First-principles data

formula & symmetry & system & method & density of states within about 0.2 eV of the Fermi energy [states/eV per atom] & direction-averaged in-plane stress σ$_{ip}$ (positive for tension) [GPa] \\
\hline
L12 Pd$_3$Pt & No. 221 & -3% (001) biaxial strain & LDA & 1.855 & -8.204 \\